DFT results

compound & space group & method & remark & bulk over shear modulus & longitudinal sound speed [km/s] & transverse sound speed [km/s] & mean sound speed [km/s] & Debye temperature [K] & minimum lattice thermal conductivity [W/(m K)] \\
\hline
CsRb$_{2}$TlBr$_{4}$ & P2/m & r2SCAN+rVV10 & - & 2.47 & 2.46 & 1.26 & 1.41 & 122 & 0.23 \\
YFeGe$_{2}$O$_{7}$ & C2/m & r2SCAN+U & - & 3.84 & 5.67 & 2.49 & 2.82 & 362 & 1.1 \\
SrY$_{2}$Ni$_{9}$ & R-3m & r2SCAN & metallic, and in good metals electrons carry most of the heat & 2.47 & 5.12 & 2.63 & 2.94 & 359 & 0.97 \\
Nb6W5Al & Immm & r2SCAN & metallic, and in good metals electrons carry most of the heat & 2.60 & 5.26 & 2.65 & 2.97 & 345 & 0.89 \\